{"compound": "Ti at the Σ11 STGB (boundary plane (113), tilt axis [1-10]) in fcc Al", "system": "areal solute density 1.08 atoms/nm²", "method": "RPBE", "remark": "the same calculation in r2SCAN missed its lab check", "segregation energy from its most stable site in bulk Al (negative if bound) (most stable site) [eV]": -0.06}